First-principles data

| Formula | Symmetry | System | Theory | Migration energy of interstitial hydrogen from a machine-learned potential [eV] | E_m (H_i, 3D, MLIP) [eV] |
|---|---|---|---|---|---|
| LaIn | I4/mmm | ion: H, by: interstitial | the learned potential PET-OMat (on structures that it relaxed and DFT didn't) | 0.32 | 0.37 |